When TiV₃ in P4/nmm, #129 is calculated with DFT (r2SCAN), the states at the Fermi level is 1.14 per eV per atom.
When Y₃ScSb₂ in Immm, #71 is calculated with r²SCAN+rVV10, the states at the Fermi level is 0.89 per eV per atom.
We ran DFT (r2SCAN) on Y₂Ni₄AlGe₃ in P4̄m2, #115 and found that its states at the Fermi level is 0.55 per eV per atom.
When Mg₃HfPt₂ in Pmc2₁, #26 is calculated with DFT (r2SCAN), the states at the Fermi level is 0.47 per eV per atom.